Calculated properties

r²SCAN run on CaMg2Rh (No. 62), (010) slab, Mg termination above CaRh finished: Mg surface-atom displacement along the outward normal, referenced to the slab center = -0.05 Å
HSE run on DyPdBi (F-43m), interstitial H (remark: 4f levels left out) finished: acceptor ionization energy (0/1−) = 0.00 eV, trap depth Ec − Et (0/1−) = 0.24 eV
r²SCAN run on IrLa6O12 (No. 148), (0001) slab, 3 O termination above 3 O and 3 La finished: μ_loc (topmost Ir atoms) = 1.13 Bohr magnetons
r²SCAN run on Ti4ZnGa3 (Fmmm), (102) surface, ending in Ti4ZnGa3 over Ti4ZnGa3 finished: surface energy = 1.73 J/m²